* a-In–Ga–Zn–O with cation ratio In:Ga:Zn = 1:2:1, Ga atom (neighbours O at 1.80, 1.83 and 1.85 Å; H at 1.65 Å; nearest metal Ga at 2.84 Å; 1.65 Å from the defect) at an O vacancy holding one H (charge 0; as H on metal; the missing O was bonded to 2 Ga and 1 Zn; nearest metals Zn at 1.7 Å, Ga at 1.9 Å, Ga at 1.9 Å, Ga at 3.1 Å and Zn at 3.3 Å): DFT (r2SCAN) (remark: a learned potential made the glass; it may ionize in a larger cell; this form is never the stable one in HSE06) s-orbital spin population in the atom's PAW sphere 0.024 electrons, p spin population ρ_p inside the atom's PAW sphere 0.036 electrons, spin-up minus spin-down d occupation in the atom's PAW sphere 0.008 electrons
* a-In–Ga–Zn–O with cation ratio In:Ga:Zn = 3:2:1, In atom (neighbours O at 2.13, 2.15, 2.16, 2.17, 2.18 and 2.42 Å; nearest metal Ga at 2.86 Å; 5.12 Å from the defect) at an O vacancy with one H 3.4 Å away (charge 0; as H on metal; the missing O was bonded to 1 Ga and 3 Zn; the metals nearest to the vacant site are Zn at 1.7 Å, Ga at 1.8 Å, Zn at 2.0 Å, In at 3.2 Å and Ga at 3.5 Å): HSE06 on r²SCAN geometries (remark: a learned potential made the glass; this form is never the stable one in HSE06) s-orbital spin population in the atom's PAW sphere 0.002 electrons, p spin population ρ_p inside the atom's PAW sphere 0.002 electrons, spin-up minus spin-down d occupation in the atom's PAW sphere 0.002 electrons
* amorphous In-Ga-Zn oxide (In:Ga:Zn = 5:1:6), In atom (neighbours O at 2.11, 2.12, 2.13, 2.15 and 2.25 Å; nearest metal Zn at 2.99 Å; 2.02 Å from the defect) at an O vacancy with one H 2.4 Å away (charge 0; as H on metal; the missing O was bonded to 2 In and 2 Zn; the metals nearest to the vacant site are In at 1.8 Å, In at 2.0 Å, In at 2.5 Å, Zn at 2.5 Å and Zn at 2.8 Å): HSE06 on r²SCAN geometries (remark: a learned potential made the glass; it may ionize in a larger cell; this form is never the stable one in HSE06) s-orbital spin population in the atom's PAW sphere 0.031 electrons, p spin population ρ_p inside the atom's PAW sphere 0.031 electrons, spin-up minus spin-down d occupation in the atom's PAW sphere 0.012 electrons
* amorphous Ga-Zn oxide (Ga:Zn = 5:1), O atom (neighbours Ga at 1.80 Å (which has 3 O), Ga at 1.82 Å (4 O); 3.53 Å from the defect) at an O vacancy holding one H (charge 0; as H on metal; the missing O was bonded to 3 Ga; nearest metals Ga at 1.8 Å, Ga at 1.9 Å, Ga at 2.5 Å, Ga at 3.0 Å and Zn at 3.0 Å): DFT (r2SCAN) (remark: a learned potential made the glass; this form is never the stable one in HSE06) s-orbital spin population in the atom's PAW sphere 0.005 electrons, p spin population ρ_p inside the atom's PAW sphere 0.147 electrons
* a-In–Ga–Zn–O with cation ratio In:Ga:Zn = 1:1:2, H atom (neighbours Zn at 1.77 Å (which has 3 O), In at 1.93 Å (4 O); nearest O at 2.65 and 2.70 Å) at an O vacancy holding one H (charge 0; as H on metal; the missing O was bonded to 2 In and 2 Zn; nearest metals In at 2.0 Å, Zn at 2.1 Å, In at 2.2 Å, Zn at 2.2 Å and Zn at 3.5 Å): DFT (r2SCAN) (remark: a learned potential made the glass; this form is never the stable one in HSE06) s-orbital spin population in the atom's PAW sphere 0.027 electrons
* InGaZnO4 in a low-density amorphous state at 5.24 g/cm³, O atom (neighbours Zn at 2.12 Å (which has 4 O), In at 2.12 Å (5 O), In at 2.16 Å (3 O), Zn at 2.27 Å (4 O); 2.98 Å from the defect) at an O vacancy holding one H (charge 0; as H on metal; the missing O was bonded to 1 In, 1 Ga and 1 Zn; nearest metals In at 1.5 Å, Ga at 1.8 Å, Zn at 2.2 Å, Zn at 3.4 Å and Zn at 3.5 Å): HSE06 on r²SCAN geometries (remark: a learned potential made the glass; this form is never the stable one in HSE06) s-orbital spin population in the atom's PAW sphere 0.007 electrons, p spin population ρ_p inside the atom's PAW sphere 0.037 electrons
* amorphous ternary oxide containing indium and zinc in a mole ratio of 1 to 1, H atom (neighbours In at 1.83 Å (which has 4 O), In at 2.13 Å (5 O); nearest O at 2.83 and 2.86 Å) at an O vacancy holding one H (charge 0; as H on metal; the missing O was bonded to 3 In; nearest metals In at 2.0 Å, In at 2.3 Å, Zn at 2.8 Å, In at 2.8 Å and Zn at 3.2 Å): DFT (r2SCAN) (remark: a learned potential made the glass; it may ionize in a larger cell; this form is never the stable one in HSE06) s-orbital spin population in the atom's PAW sphere 0.009 electrons
* amorphous ternary oxide containing gallium and zinc in a mole ratio of 1 to 5, Zn atom (neighbours O at 2.00, 2.00, 2.03 and 2.08 Å; nearest metal Zn at 2.91 Å; 3.36 Å from the defect) at an O vacancy holding one H (charge 0; as H on metal; the missing O was bonded to 2 Ga and 1 Zn; nearest metals Ga at 1.7 Å, Zn at 2.0 Å, Ga at 2.9 Å, Zn at 3.0 Å and Zn at 3.3 Å): HSE06 on r²SCAN geometries (remark: a learned potential made the glass; it may ionize in a larger cell; this form is never the stable one in HSE06) s-orbital spin population in the atom's PAW sphere 0.012 electrons, p spin population ρ_p inside the atom's PAW sphere 0.010 electrons, spin-up minus spin-down d occupation in the atom's PAW sphere 0.009 electrons
* amorphous ternary oxide containing gallium and zinc in a mole ratio of 1 to 1, Zn atom (neighbours O at 1.94, 1.98, 2.13 and 2.14 Å; nearest metal Zn at 2.65 Å; 5.09 Å from the defect) at an O vacancy holding one H (charge 0; as H on metal; the missing O was bonded to 2 Ga and 1 Zn; nearest metals Ga at 1.9 Å, Ga at 2.0 Å, Zn at 3.4 Å, Ga at 3.7 Å and Ga at 3.7 Å): DFT (r2SCAN) (remark: a learned potential made the glass; this form is never the stable one in HSE06) s-orbital spin population in the atom's PAW sphere 0.024 electrons, p spin population ρ_p inside the atom's PAW sphere 0.026 electrons, spin-up minus spin-down d occupation in the atom's PAW sphere 0.017 electrons
* amorphous In-Ga-Zn oxide (In:Ga:Zn = 1:4:1), Ga atom (neighbours O at 1.82, 1.84, 1.84 and 1.84 Å; nearest metal In at 2.97 Å; 4.52 Å from the defect) at an O vacancy (charge +1; the missing O was bonded to 2 Ga and 1 Zn; nearest metals Ga at 1.7 Å, Zn at 1.7 Å, Ga at 2.9 Å, Ga at 3.1 Å and Ga at 3.3 Å): HSE06 on r²SCAN geometries (remark: a learned potential made the glass; this form is never the stable one in HSE06) s-orbital spin population in the atom's PAW sphere 0.003 electrons, p spin population ρ_p inside the atom's PAW sphere 0.003 electrons, spin-up minus spin-down d occupation in the atom's PAW sphere 0.001 electrons
* a-In–Ga–Zn–O with cation ratio In:Ga:Zn = 2:1:3, H atom (neighbours In at 1.90 Å (which has 5 O), In at 2.06 Å (5 O); nearest O at 2.60 and 2.72 Å) at an O vacancy holding one H (charge 0; as H on metal; the missing O was bonded to 1 In and 2 Zn; nearest metals Zn at 1.9 Å, In at 2.2 Å, Zn at 2.2 Å, In at 2.8 Å and Zn at 3.1 Å): DFT (r2SCAN) (remark: a learned potential made the glass; it may ionize in a larger cell; this form is never the stable one in HSE06) s-orbital spin population in the atom's PAW sphere 0.023 electrons
* amorphous ternary oxide containing indium and zinc in a mole ratio of 1 to 3, Zn atom (neighbours O at 1.96, 1.99 and 2.04 Å; nearest metal Zn at 2.79 Å; 5.29 Å from the defect) with the most spin in its sphere at an O vacancy holding one H (charge 0; as H on metal; the missing O was bonded to 4 Zn; nearest metals Zn at 1.9 Å, Zn at 2.1 Å, Zn at 2.1 Å, Zn at 2.7 Å and Zn at 3.3 Å): DFT (r2SCAN) (remark: a learned potential made the glass; the structure isn't a minimum in HSE06; it may ionize in a larger cell; this form is never the stable one in HSE06) s-orbital spin population in the atom's PAW sphere 0.089 electrons, p spin population ρ_p inside the atom's PAW sphere 0.062 electrons, spin-up minus spin-down d occupation in the atom's PAW sphere -0.007 electrons
* amorphous ternary oxide containing indium and gallium in a mole ratio of 1 to 5, In atom (neighbours O at 2.08, 2.10, 2.10, 2.17 and 2.38 Å; nearest metal Ga at 3.05 Å; 4.98 Å from the defect) at an O vacancy holding one H (charge 0; as H on metal; the missing O was bonded to 1 In and 2 Ga; nearest metals Ga at 1.8 Å, Ga at 2.2 Å, In at 2.2 Å, Ga at 2.9 Å and Ga at 3.3 Å): LAK on r²SCAN geometries (remark: a learned potential made the glass; it may ionize in a larger cell; this form is never the stable one in HSE06) s-orbital spin population in the atom's PAW sphere 0.006 electrons, p spin population ρ_p inside the atom's PAW sphere 0.003 electrons, spin-up minus spin-down d occupation in the atom's PAW sphere 0.001 electrons
* amorphous In-Ga-Zn oxide (In:Ga:Zn = 3:1:1), O atom (neighbours Ga at 1.84 Å (which has 3 O), In at 2.10 Å (6 O), In at 2.17 Å (5 O); 3.07 Å from the defect) at an O vacancy with one H 2.9 Å away (charge 0; as H on metal; the missing O was bonded to 2 In, 1 Ga and 1 Zn; the metals nearest to the vacant site are Ga at 1.6 Å, In at 2.2 Å, In at 2.3 Å, Zn at 2.4 Å and Ga at 3.2 Å): LAK on r²SCAN geometries (remark: a learned potential made the glass; the structure isn't a minimum in HSE06; it may ionize in a larger cell; this form is never the stable one in HSE06) s-orbital spin population in the atom's PAW sphere 0.005 electrons, p spin population ρ_p inside the atom's PAW sphere 0.054 electrons
* a-In–Ga–Zn–O with cation ratio In:Ga:Zn = 2:1:1, Ga atom (neighbours O at 1.83, 1.83 and 1.91 Å; nearest metal In at 2.97 Å; 1.81 Å from the defect) with the most spin in its sphere at an O vacancy with one H 3.2 Å away (charge 0; as H on metal; the missing O was bonded to 2 Ga and 1 Zn; the metals nearest to the vacant site are Ga at 1.8 Å, In at 1.9 Å, Zn at 1.9 Å, Ga at 3.2 Å and Ga at 3.3 Å): HSE06 on r²SCAN geometries (remark: a learned potential made the glass; this form is never the stable one in HSE06) s-orbital spin population in the atom's PAW sphere 0.088 electrons, p spin population ρ_p inside the atom's PAW sphere 0.103 electrons, spin-up minus spin-down d occupation in the atom's PAW sphere 0.009 electrons
* amorphous Ga-Zn oxide (Ga:Zn = 1:2), O atom (neighbours Zn at 1.97 Å (which has 4 O), Zn at 1.98 Å (4 O), Zn at 2.02 Å (3 O), Zn at 2.05 Å (4 O); 3.86 Å from the defect) at an O vacancy holding one H (charge 0; as H on metal; the missing O was bonded to 1 Ga and 3 Zn; nearest metals Zn at 1.7 Å, Zn at 2.0 Å, Zn at 2.1 Å, Ga at 2.2 Å and Zn at 3.3 Å): LAK on r²SCAN geometries (remark: a learned potential made the glass; this form is never the stable one in HSE06) s-orbital spin population in the atom's PAW sphere 0.004 electrons, p spin population ρ_p inside the atom's PAW sphere 0.035 electrons
* a-In–Ga–Zn–O with cation ratio In:Ga:Zn = 2:1:2, O atom (neighbours Zn at 1.90 Å (which has 3 O), Zn at 1.99 Å (4 O), Zn at 2.03 Å (5 O), In at 2.40 Å (5 O); 2.14 Å from the defect) at an O vacancy with one H 3.8 Å away (charge 0; as H on metal; the missing O was bonded to 2 In and 1 Zn; the metals nearest to the vacant site are Zn at 1.6 Å, Ga at 1.8 Å, Zn at 2.2 Å, Zn at 3.1 Å and In at 3.1 Å): LAK on r²SCAN geometries (remark: a learned potential made the glass; this form is never the stable one in HSE06) s-orbital spin population in the atom's PAW sphere 0.004 electrons, p spin population ρ_p inside the atom's PAW sphere 0.059 electrons
* amorphous Ga2O3, O atom (neighbours Ga at 1.84 Å (which has 4 O), Ga at 1.86 Å (4 O), Ga at 1.89 Å (4 O); 3.93 Å from the defect) at an O vacancy holding one H (charge 0; as H on metal; the missing O was bonded to 3 Ga; nearest metals Ga at 1.5 Å, Ga at 2.0 Å, Ga at 3.0 Å, Ga at 3.2 Å and Ga at 3.3 Å): LAK on r²SCAN geometries (remark: a learned potential made the glass; this form is never the stable one in HSE06) s-orbital spin population in the atom's PAW sphere 0.009 electrons, p spin population ρ_p inside the atom's PAW sphere 0.071 electrons
* a-In–Ga–Zn–O with cation ratio In:Ga:Zn = 1:3:6, O atom (neighbours Ga at 1.84 Å (which has 4 O), Ga at 1.88 Å (3 O), Zn at 1.97 Å (4 O); 3.0 Å from the defect) at an O vacancy holding one H (charge 0; as H on metal; the missing O was bonded to 1 Ga and 3 Zn; nearest metals Zn at 1.6 Å, Ga at 1.8 Å, Zn at 2.2 Å, Zn at 2.7 Å and Zn at 3.5 Å): LAK on r²SCAN geometries (remark: a learned potential made the glass; this form is never the stable one in HSE06) s-orbital spin population in the atom's PAW sphere 0.005 electrons, p spin population ρ_p inside the atom's PAW sphere 0.040 electrons
* amorphous In-Ga-Zn oxide (In:Ga:Zn = 4:1:1), H atom (neighbours Zn at 1.59 Å (which has 3 O), In at 1.86 Å (4 O); nearest O at 2.27 and 2.51 Å) at an O vacancy with one H 2.9 Å away (charge 0; as H on metal; the missing O was bonded to 3 In and 1 Zn; the metals nearest to the vacant site are In at 2.1 Å, In at 2.2 Å, Zn at 2.3 Å, In at 2.3 Å and In at 3.6 Å): LAK on r²SCAN geometries (remark: a learned potential made the glass; it may ionize in a larger cell; this form is never the stable one in HSE06) s-orbital spin population in the atom's PAW sphere 0.007 electrons
* amorphous Ga-Zn oxide (Ga:Zn = 2:1), Zn atom (neighbours O at 1.89, 2.00, 2.00 and 2.11 Å; nearest metal Ga at 3.11 Å; 5.13 Å from the defect) at an O vacancy holding one H (charge 0; as H on metal; the missing O was bonded to 3 Ga; nearest metals Ga at 2.2 Å, Ga at 2.3 Å, Ga at 2.4 Å, Ga at 2.7 Å and Zn at 3.0 Å): DFT (r2SCAN) (remark: a learned potential made the glass; this form is never the stable one in HSE06) s-orbital spin population in the atom's PAW sphere 0.004 electrons, p spin population ρ_p inside the atom's PAW sphere 0.002 electrons, spin-up minus spin-down d occupation in the atom's PAW sphere 0.001 electrons
* amorphous ternary oxide containing indium and zinc in a mole ratio of 5 to 1, O atom (neighbours In at 2.06 Å (which has 4 O), In at 2.12 Å (5 O), In at 2.15 Å (6 O); 2.56 Å from the defect) at an O vacancy with one H 2.3 Å away (charge 0; as H on metal; the missing O was bonded to 3 In; the metals nearest to the vacant site are In at 1.9 Å, In at 2.1 Å, In at 2.2 Å, In at 2.9 Å and In at 3.3 Å): LAK on r²SCAN geometries (remark: a learned potential made the glass; it may ionize in a larger cell; this form is never the stable one in HSE06) s-orbital spin population in the atom's PAW sphere 0.008 electrons, p spin population ρ_p inside the atom's PAW sphere 0.083 electrons
* a-In–Ga–Zn–O with cation ratio In:Ga:Zn = 2:3:1, O atom (neighbours Ga at 1.82 Å (which has 4 O), Ga at 1.83 Å (3 O), In at 2.22 Å (6 O); 4.03 Å from the defect) at an O vacancy holding one H (charge 0; as H on metal; the missing O was bonded to 3 In; nearest metals In at 2.0 Å, In at 2.1 Å, Ga at 2.4 Å, In at 2.6 Å and Ga at 3.1 Å): LAK on r²SCAN geometries (remark: a learned potential made the glass; it may ionize in a larger cell; this form is never the stable one in HSE06) s-orbital spin population in the atom's PAW sphere 0.005 electrons, p spin population ρ_p inside the atom's PAW sphere 0.065 electrons
* amorphous In-Ga-Zn oxide (In:Ga:Zn = 4:2:3), O atom (neighbours Ga at 1.82 Å (which has 2 O), Zn at 1.97 Å (4 O), In at 2.10 Å (5 O); 2.95 Å from the defect) at an O vacancy holding one H (charge 0; as H on metal; the missing O was bonded to 1 In, 1 Ga and 1 Zn; nearest metals Ga at 2.1 Å, Zn at 2.2 Å, In at 2.5 Å, Zn at 3.0 Å and Zn at 3.5 Å): LAK on r²SCAN geometries (remark: a learned potential made the glass; it may ionize in a larger cell; this form is never the stable one in HSE06) s-orbital spin population in the atom's PAW sphere 0.007 electrons, p spin population ρ_p inside the atom's PAW sphere 0.074 electrons
* amorphous ternary oxide containing indium and zinc in a mole ratio of 1 to 2, H atom (neighbours Zn at 1.64 Å (which has 3 O), Zn at 1.73 Å (3 O); nearest O at 2.58 and 2.68 Å) at an O vacancy with one H 3.9 Å away (charge 0; as H on metal; the missing O was bonded to 1 In and 3 Zn; the metals nearest to the vacant site are In at 1.9 Å, Zn at 1.9 Å, In at 2.4 Å, In at 2.6 Å and Zn at 3.2 Å): DFT (r2SCAN) (remark: a learned potential made the glass; it may ionize in a larger cell; this form is never the stable one in HSE06) s-orbital spin population in the atom's PAW sphere 0.003 electrons
* a-In–Ga–Zn–O with cation ratio In:Ga:Zn = 1:3:2, H atom (neighbours Ga at 1.67 Å (which has 3 O), Zn at 1.75 Å (3 O); nearest O at 2.79 and 2.94 Å) at an O vacancy holding one H (charge 0; as H on metal; the missing O was bonded to 2 Ga and 1 Zn; nearest metals Ga at 2.0 Å, Zn at 2.0 Å, Ga at 2.1 Å, Ga at 3.4 Å and Zn at 3.9 Å): HSE06 on r²SCAN geometries (remark: a learned potential made the glass; this form is never the stable one in HSE06) s-orbital spin population in the atom's PAW sphere 0.011 electrons